Calculated properties

Crystal	Space group	Theory	Result	experiment
PbI₂	Pnma	DFT-PBEsol	theoretical density 6.879 g cm⁻³; mean NN distance 3.151 Å; unit-cell edge length a 8.598 Å; b lattice parameter 4.926 Å; cell parameter along the c axis 10.51 Å; I-site bond distance averaged over the first neighbor shell 3.331 Å	PbI2 (hexagonal, layered, P-3m1): density 6.2 g/cm³
W2GaC	R-3m	DFT-r2SCAN	theoretical density 14.23 g cm⁻³; mean NN distance 2.307 Å; unit-cell edge length a 2.909 Å; cell parameter along the c axis 21.46 Å; average distance from the W site to its 3 nearest neighbors 2.141 Å	-
Ca₂MnZnO₂SeS	P3m1	DFT-HSE06	theoretical density 3.822 g cm⁻³; mean NN distance 2.159 Å; unit-cell edge length a 3.828 Å; cell parameter along the c axis 23.52 Å; average distance from the Ca site to its 3 nearest neighbors 2.322 Å	-
Ba₃P₂O₂Te₆	P3̄m1	DFT-r2SCAN	theoretical density 4.644 g cm⁻³; mean NN distance 2.262 Å; unit-cell edge length a 7.974 Å; cell parameter along the c axis 8.256 Å; Te-site bond distance averaged over the first neighbor shell 2.460 Å	-
V₇Cu	Im3̄m	DFT-r2SCAN	theoretical density 6.723 g cm⁻³; mean NN distance 2.564 Å; unit-cell edge length a 5.921 Å; average distance from the Cu site to its 8 nearest neighbors 2.564 Å	-
ZrVCu₂Si₄	P4mm	DFT-PBEsol	theoretical density 5.756 g cm⁻³; mean NN distance 2.477 Å; unit-cell edge length a 3.571 Å; cell parameter along the c axis 8.634 Å; Si-site bond distance averaged over the first neighbor shell 2.608 Å	-
ScICl	P1̄	rev-vdW-DF2	theoretical density 4.210 g cm⁻³; mean NN distance 2.697 Å; unit-cell edge length a 7.309 Å; b lattice parameter 7.439 Å; cell parameter along the c axis 7.439 Å	-
Nb3V3RhGa	R3	DFT-r2SCAN	theoretical density 8.200 g cm⁻³; mean NN distance 2.521 Å; unit-cell edge length a 7.018 Å; cell parameter along the c axis 8.607 Å; average distance from the Nb site to its 14 nearest neighbors 2.892 Å	-